Simulation summary

| compound | symmetry | theory | calculated band-gap energy [eV] |
|---|---|---|---|
| hexagonal Ge1 Mg2 Si1 Sr2 | P-6m2 | hybrid DFT (HSE06) | 0.29 |
| rhombohedral La2 Mg1 O6 Pd1 | R-3 | hybrid DFT (HSE06) | 3.52 |